DFT results

Cs2NaScBi2 [Ibam] was studied in r2SCAN+rVV10, where its volume equals 40.4 Å³/atom.

Within r2SCAN+U, MnSi(BO3)2 [R-3] is found to have a volume of 8.7 Å³/atom.

Within r2SCAN, Ra2LaBiO6 [R-3] is found to have a volume of 17.6 Å³/atom.

Within r2SCAN, ZnGa3ON3 [P1] is found to have a volume of 11.6 Å³/atom.

Within r2SCAN+U, TlBaVF6 [P3m1] is found to have a volume of 15.0 Å³/atom.

Within r2SCAN+rVV10, K2RaBr6 [P-1] is found to have a volume of 34.6 Å³/atom.

TiCuZn [P-6m2] was studied in r2SCAN, where its volume equals 13.8 Å³/atom.

Pd3PtSn [Pnma] was studied in r2SCAN, where its volume equals 15.8 Å³/atom.